rhombohedral Sc3InAlN5 (R3m), ε_biax = -1.5% in the (10-10) plane; DFT-r2SCAN; reciprocal of the direction-averaged inverse hole effective mass 0.664 m₀; strain energy 7.680 meV/atom; mean in-plane stress (negative in compression) -7.281 GPa
orthorhombic MgHg2ZnSe4 (Aem2); N12 (remark: doubtful); reciprocal of the direction-averaged inverse hole effective mass 0.169 m₀
monoclinic Mg3WN4 (C2/m), ε_biax = -0.5% in the (001) plane; DFT-HSE06; average volume per atom 12.0 Å^3/atom
rhombohedral GdCuO2 (R-3m); DFT-HSE06; reciprocal of the direction-averaged inverse hole effective mass 2.361 m₀; maximum local spin moment 6.840 μB
monoclinic SnS (P21/m), ε_biax = -1% in the (001) plane; r²SCAN+rVV10; unit-cell parameter a 4.211 angstrom; b-axis lattice constant 3.976 angstrom; c-axis length 6.015 angstrom; volumetric mass density 5.234 g/cm^3; mean distance to the closest neighbouring atom 2.621 angstrom; minimum first-shell distance around Sn 2.621 angstrom [expt.: unstrained SnS (Pnma): density 5.08 g/cm³ (288 to 298 K)]
orthorhombic MoAg2 (Immm); r²SCAN+D3(BJ) (remark: doubtful); net magnetization 0.39 μB per atom
tetragonal CdZnSnSe4 (I-4); DFT-HSE06; average volume per atom 27.7 Å^3/atom
tetragonal Sc2Ru4GaTl (P4/mmm); PET-MAD-S 1.6 (machine-learned potential) (remark: without LO-TO splitting); top zone-centre optical mode 270 cm⁻¹